Within r2SCAN, an As dangling bond, one As, one Ga and one In backbond, near the Al2O3/In0.5Ga0.5As(001) interface with As-terminated In0.5Ga0.5As (1.3 Å into the In0.5Ga0.5As from interface 1, the upper As-terminated (001) face of In0.5Ga0.5As against Al2O3, total charge -1, reaction: As-H → bare As + H in a nearby bond) (remark: one path at one site in one model; the bonds that change differ from those named; an end point may not be fully relaxed; may include a change elsewhere in the stack; more than one step, with one saddle converged; not checked against measurements) is found to have an energy of the transition state relative to the neutral passivated site alone and an electron at the conduction edge of In0.5Ga0.5As of 1.35 eV.